{"formula": "Pb6S5Te", "sg": "P2/m", "case": "(110)-oriented surface, 3.7 Å thick", "xc": "hybrid DFT (HSE06)", "theoretical min. direct gap [eV]": 1.201}
{"formula": "Zr8Ga4B3C", "sg": "R-3m", "xc": "r2SCAN+SOC", "remark": "doubtful: it includes the strain energy of another functional's geometry", "energy of mixing ΔE_mix (reference states: Zr2GaC and Zr2GaB, both in space group R-3m) [meV per atom]": 1.013}